Calculated properties

Q: What does r²SCAN give for a (112) slab of Nb2OF5 [I4/mmm]?
A: The surface energy is 0.58 J/m².

Q: What does r2SCAN+rVV10 give for the (100) surface of PbGeSe2 [Pmc21]?
A: The surface energy is 0.48 J/m².

Task: estimate the LDA result for a (10-12) slab of Nb5Ga4 [P63/mcm].
Answer: surface energy 2.43 J/m²

Task: estimate the r²SCAN result for the (110) surface of TiNi6Zn [Cmmm].
Answer: surface energy 2.02 J/m²